Computed values

With LAK on r2SCAN geometries, we obtain for an O atom (bonded to 3 In and 1 Zn; 3.31 Å from the defect) at an O vacancy holding one H (charge +1; as H on metal; the missing O was bonded to 1 In and 2 Ga; nearest metals Ga at 1.9 Å, Ga at 2.1 Å, In at 2.3 Å, Zn at 2.8 Å and Zn at 3.1 Å) in non-crystalline InGaZnO4 (remark: such values missed their lab check; a learned potential made the glass; includes a lasting rearrangement of the glass) an oxygen-17 quadrupolar coupling C_Q of -2.29 MHz.

With DFT-r2SCAN, we obtain for an O atom (bonded to 1 In and 2 Zn; 3.63 Å from the defect) at an O vacancy (charge +2; the missing O was bonded to 1 In and 3 Zn; nearest metals Zn at 1.9 Å, In at 2.1 Å, Zn at 2.2 Å, Zn at 3.1 Å and Zn at 3.2 Å) in amorphous In-Zn oxide (In:Zn = 1:1) (remark: such values missed their lab check; a learned potential made the glass) an oxygen-17 quadrupolar coupling C_Q of 3.75 MHz and a quadrupolar asymmetry of 0.22.

Calculations on an O atom (bonded to 2 Ga and 1 Zn; 2.44 Å from the defect) at interstitial H (charge +1; as a hydroxyl; nearest metals Ga at 2.4 Å, Zn at 2.5 Å, Zn at 2.8 Å, Zn at 2.9 Å and Zn at 2.9 Å) in a-InGaZnO (In:Ga:Zn = 1:3:2) with LAK on r2SCAN geometries (remark: such values missed their lab check; a learned potential made the glass) yield an oxygen-17 quadrupolar coupling C_Q of 4.87 MHz.

With HSE06 on r2SCAN geometries, we obtain for an O atom (bonded to 2 Ga and 1 Zn; 3.54 Å from the defect) at interstitial H (charge -1; as a hydroxyl; nearest metals Ga at 2.3 Å, Zn at 2.4 Å, Ga at 2.7 Å, Ga at 2.8 Å and Zn at 2.9 Å) in amorphous Ga-Zn oxide (Ga:Zn = 1:2) (remark: such values missed their lab check; a learned potential made the glass; metals trap two of the electrons, and in HSE06 such forms are almost never as stable as charge +1) an oxygen-17 quadrupolar coupling C_Q of 5.64 MHz.

Calculations on an O atom (bonded to 2 In and 1 Ga at 1.87 to 2.14 Å) in a-InGaZnO (In:Ga:Zn = 2:1:1) (pristine, quenched model 6) with HSE06 on r2SCAN geometries (remark: such values missed their lab check; a learned potential made the glass) yield an oxygen-17 quadrupolar coupling C_Q of 5.23 MHz.

With LAK on r2SCAN geometries, we obtain for an O atom (bonded to 3 Ga; to 4 Ga without the defect; 2.60 Å from the defect) at an O vacancy (charge 0; the missing O was bonded to 3 Ga; nearest metals Ga at 1.7 Å, Ga at 1.9 Å, Ga at 3.1 Å, Ga at 3.2 Å and Ga at 3.7 Å) in amorphous Ga2O3 (remark: such values missed their lab check; a learned potential made the glass; includes a lasting rearrangement of the glass) an oxygen-17 quadrupolar coupling C_Q of 6.19 MHz.

With HSE06 on r2SCAN geometries, we obtain for an O atom (bonded to 1 In, 2 Ga and 1 Zn; 3.13 Å from the defect) at an O vacancy (charge +2; the missing O was bonded to 2 In and 2 Ga; nearest metals In at 2.2 Å, Ga at 2.2 Å, Ga at 2.3 Å, In at 2.4 Å and In at 3.0 Å) in a-InGaZnO (In:Ga:Zn = 3:2:1) (remark: such values missed their lab check; a learned potential made the glass; includes a lasting rearrangement of the glass) an oxygen-17 quadrupolar coupling C_Q of 3.25 MHz.

Calculations on an O atom (bonded to 3 In and 1 Zn; 2.27 Å from the defect) at interstitial H (charge +1; as a hydroxyl; nearest metals Zn at 2.4 Å, Zn at 2.4 Å, Zn at 2.4 Å, In at 2.5 Å and In at 2.7 Å) in amorphous InZnO_x (In/Zn = 1/3) with DFT-r2SCAN (remark: such values missed their lab check; a learned potential made the glass) yield an oxygen-17 quadrupolar coupling C_Q of 2.01 MHz and a quadrupolar asymmetry of 0.51.

Calculations on an O atom (bonded to 3 In and 1 Zn; 3.29 Å from the defect) at interstitial H (charge +1; as a hydroxyl; nearest metals Zn at 2.5 Å, In at 2.5 Å, Zn at 2.7 Å, In at 2.8 Å and Ga at 3.5 Å) in a-InGaZnO (In:Ga:Zn = 3:1:2) with HSE06 on r2SCAN geometries (remark: such values missed their lab check; a learned potential made the glass; includes a lasting rearrangement of the glass) yield an oxygen-17 quadrupolar coupling C_Q of 2.98 MHz.

With HSE06 on r2SCAN geometries, we obtain for an O atom (bonded to 3 In; 2.92 Å from the defect) (the higher in coupling of 2 such) at interstitial H (charge -1; as H on metal; nearest metals In at 1.8 Å, In at 2.6 Å, In at 2.7 Å, In at 3.0 Å and In at 3.1 Å) in amorphous In-Zn oxide (In:Zn = 5:1) (remark: such values missed their lab check; a learned potential made the glass; usually not the lowest form at this charge) an oxygen-17 quadrupolar coupling C_Q of 4.97 MHz.

Calculations on an O atom (bonded to 4 In; 3.59 Å from the defect) at interstitial H (charge +1; as a hydroxyl; nearest metals In at 2.9 Å, In at 2.9 Å, In at 2.9 Å, In at 3.1 Å and In at 3.1 Å) in non-crystalline In2O3 with HSE06 on r2SCAN geometries (remark: such values missed their lab check; a learned potential made the glass) yield an oxygen-17 quadrupolar coupling C_Q of 2.12 MHz.

Calculations on an O atom (bonded to 2 Ga and 1 Zn; 2.47 Å from the defect) at interstitial H (charge -1; as a hydroxyl; nearest metals Zn at 2.2 Å, Ga at 2.3 Å, Zn at 2.5 Å, Zn at 2.6 Å and Zn at 2.7 Å) in amorphous GaZnO_x (Ga/Zn = 1/5) with DFT-r2SCAN (remark: such values missed their lab check; a learned potential made the glass; metals trap two of the electrons, and in HSE06 such forms are almost never as stable as charge +1; includes a lasting rearrangement of the glass) yield an oxygen-17 quadrupolar coupling C_Q of 5.07 MHz and a quadrupolar asymmetry of 0.69.

Calculations on an O atom (bonded to 2 In and 1 Ga; 2.55 Å from the defect) at an O vacancy (charge +2; the missing O was bonded to 2 In, 1 Ga and 1 Zn; nearest metals Zn at 1.9 Å, In at 2.3 Å, In at 2.5 Å, Ga at 2.5 Å and Ga at 3.6 Å) in a-InGaZnO (In:Ga:Zn = 10:1:1) with HSE06 on r2SCAN geometries (remark: such values missed their lab check; a learned potential made the glass) yield an oxygen-17 quadrupolar coupling C_Q of 5.33 MHz.

With LAK on r2SCAN geometries, we obtain for an O atom (bonded to 4 In at 2.17 to 2.33 Å) in a-InGaZnO (In:Ga:Zn = 4:1:1) (pristine, quenched model 1) (remark: such values missed their lab check; a learned potential made the glass) an oxygen-17 quadrupolar coupling C_Q of 2.33 MHz.

With LAK on r2SCAN geometries, we obtain for an O atom (of a hydroxyl; neighbours Ga at 1.93 Å (which has 5 O), Zn at 1.93 Å (4 O); H at 0.966 Å; 0.97 Å from the defect) at interstitial H (charge -1; as a hydroxyl; nearest metals Zn at 2.4 Å, Ga at 2.4 Å, Zn at 2.6 Å, Ga at 2.9 Å and Zn at 3.2 Å) in amorphous In-Ga-Zn oxide (In:Ga:Zn = 1:3:6) (remark: such values missed their lab check; a learned potential made the glass; it may ionize in a larger cell; metals trap two of the electrons, and in HSE06 such forms are almost never as stable as charge +1; the sign means little, as η is near 1) an oxygen-17 quadrupolar coupling C_Q of 7.20 MHz and a quadrupolar asymmetry of 0.95.

Calculations on an O atom (neighbours In at 2.11 Å (which has 6 O), In at 2.11 Å (6 O), In at 2.14 Å (5 O); 3.44 Å from the defect) at interstitial H (charge -1; as H on metal; nearest metals In at 1.9 Å, In at 2.0 Å, Zn at 3.1 Å, Zn at 3.2 Å and In at 3.3 Å) in a-InGaZnO (In:Ga:Zn = 2:1:2) with LAK on r2SCAN geometries (remark: such values missed their lab check; a learned potential made the glass; the structure isn't a minimum in HSE06; usually not the lowest form at this charge) yield an oxygen-17 quadrupolar coupling C_Q of 4.38 MHz and a quadrupolar asymmetry of 0.18.

With HSE06 on r2SCAN geometries, we obtain for an O atom (bonded to 1 In and 3 Zn at 1.93 to 2.22 Å) in amorphous InZnO_x (In/Zn = 1/2) (pristine, quenched model 1) (remark: such values missed their lab check; a learned potential made the glass) an oxygen-17 quadrupolar coupling C_Q of 2.13 MHz.

With LAK on r2SCAN geometries, we obtain for an O atom (bonded to 1 In, 1 Ga and 1 Zn; 2.64 Å from the defect) at interstitial H (charge -1; as a hydroxyl; nearest metals Ga at 2.2 Å, Zn at 2.2 Å, Ga at 2.5 Å, Zn at 2.6 Å and In at 3.1 Å) in a-InGaZnO (In:Ga:Zn = 4:2:3) (remark: such values missed their lab check; a learned potential made the glass; metals trap two of the electrons, and in HSE06 such forms are almost never as stable as charge +1; includes a lasting rearrangement of the glass) an oxygen-17 quadrupolar coupling C_Q of 4.12 MHz.

With HSE06 on r2SCAN geometries, we obtain for an O atom (bonded to 1 Ga and 3 Zn at 1.83 to 2.15 Å) in a-InGaZnO (In:Ga:Zn = 5:1:6) (pristine, quenched model 3) (remark: such values missed their lab check; a learned potential made the glass) an oxygen-17 quadrupolar coupling C_Q of -2.70 MHz.

Calculations on an O atom (bonded to 1 In and 2 Ga at 1.81 to 2.07 Å) in a-InGaZnO (In:Ga:Zn = 2:2:1) (pristine, quenched model 8) with LAK on r2SCAN geometries (remark: such values missed their lab check; a learned potential made the glass) yield an oxygen-17 quadrupolar coupling C_Q of 5.04 MHz.

With r2SCAN with semicore states, we obtain for an O atom (bonded to 3 Ga at 1.85 to 2.00 Å) in a-InGaZnO (In:Ga:Zn = 1:1:2) (pristine, quenched model 3) (remark: such values missed their lab check; a learned potential made the glass) an oxygen-17 quadrupolar coupling C_Q of 5.49 MHz.

With LAK on r2SCAN geometries, we obtain for an O atom (bonded to 3 Ga; to 3 Ga and 1 Zn without the defect; 3.59 Å from the defect) at an O vacancy holding two H (charge +2; as one H on metal and a hydroxyl; the missing O was bonded to 2 In, 1 Ga and 1 Zn; nearest metals Zn at 2.0 Å, Ga at 2.1 Å, In at 2.5 Å, In at 2.9 Å and Ga at 3.2 Å) in a-InGaZnO (In:Ga:Zn = 1:2:1) (remark: such values missed their lab check; a learned potential made the glass) an oxygen-17 quadrupolar coupling C_Q of 3.59 MHz.

Calculations on an O atom (bonded to 3 Ga; 3.27 Å from the defect) at an O vacancy (charge 0; the missing O was bonded to 3 Ga; nearest metals Ga at 1.5 Å, Ga at 1.6 Å, Ga at 2.3 Å, In at 3.1 Å and Ga at 3.4 Å) in amorphous InGaO_x (In/Ga = 1/5) with HSE06 on r2SCAN geometries (remark: such values missed their lab check; a learned potential made the glass) yield an oxygen-17 quadrupolar coupling C_Q of 4.71 MHz.

With r2SCAN with semicore states, we obtain for an O atom (bonded to 2 In and 1 Ga at 1.84 to 2.21 Å) in amorphous InGaO_x (In/Ga = 2/1) (pristine, quenched model 2) (remark: such values missed their lab check; a learned potential made the glass) an oxygen-17 quadrupolar coupling C_Q of 6.08 MHz.

With LAK on r2SCAN geometries, we obtain for an O atom (bonded to 1 Ga and 2 Zn; 1.72 Å from the defect) at interstitial H (charge +1; as a hydroxyl; nearest metals Ga at 2.5 Å, Zn at 2.5 Å, Zn at 2.5 Å, Zn at 2.6 Å and Zn at 2.9 Å) in amorphous In-Ga-Zn oxide (In:Ga:Zn = 1:1:4) (remark: such values missed their lab check; a learned potential made the glass) an oxygen-17 quadrupolar coupling C_Q of -3.33 MHz.

Calculations on an O atom (bonded to 3 In at 2.05 to 2.13 Å) in amorphous InGaO_x (In/Ga = 3/1) (pristine, quenched model 2) with r2SCAN with semicore states (remark: such values missed their lab check; a learned potential made the glass) yield an oxygen-17 quadrupolar coupling C_Q of 2.25 MHz.

Calculations on an O atom (bonded to 1 In and 2 Ga; 3.48 Å from the defect) at interstitial H (charge +1; as a hydroxyl; nearest metals In at 2.6 Å, In at 2.7 Å, Ga at 2.8 Å, In at 2.8 Å and Ga at 2.9 Å) in amorphous InGaO_x (In/Ga = 1/1) with HSE06 on r2SCAN geometries (remark: such values missed their lab check; a learned potential made the glass) yield an oxygen-17 quadrupolar coupling C_Q of 6.41 MHz.